Calculated properties

Al2MgLa (Cmcm, #63) | DFT-r2SCAN | theoretical density: 3.64 g/cm3 | energy relative to the most stable decomposition products: 24 meV atom⁻¹ | cohesive energy: 3.59 eV per atom | Fermi-level density of states: 0.39 per eV per atom
YEuON (P4/nmm, #129) | DFT-r2SCAN | theoretical density: 7.36 g/cm3 | energy relative to the most stable decomposition products: 15 meV atom⁻¹ | cohesive energy: 5.96 eV per atom | Fermi-level density of states: 0.42 per eV per atom
K2Pb(CO3)2 (R-3m) | DFT-r2SCAN | theoretical density: 4.05 g/cm3 | energy relative to the most stable decomposition products: 12 meV atom⁻¹ | cohesive energy: 5.06 eV per atom
Sn2Rh (Fm-3m, #225) | DFT-r2SCAN | theoretical density: 8.84 g/cm3 | cohesive energy: 4.39 eV per atom | Fermi-level density of states: 0.38 per eV per atom; vs measured: Sn2Rh (CoGe2 type): density 9.39 g/cm³ (low-temperature form)
AuO4I (P21/m, #11), no spin | DFT-PBE | theoretical density: 6.30 g/cm3 | cohesive energy: 2.98 eV per atom
BaMoO2 (P4/mmm) | r²SCAN+U | theoretical density: 6.60 g/cm3 | energy relative to the most stable decomposition products: 179 meV atom⁻¹
Au2Cu3Na5O10 (C2/m, #12) | r²SCAN+rVV10 | theoretical density: 5.95 g/cm3 | energy relative to the most stable decomposition products: 14 meV atom⁻¹ | cohesive energy: 3.78 eV per atom
Ni2CoLi5Si4 (P-3m1, #164) | DFT-r2SCAN | theoretical density: 3.75 g/cm3 | energy relative to the most stable decomposition products: 124 meV atom⁻¹ | cohesive energy: 3.66 eV per atom | Fermi-level density of states: 0.29 per eV per atom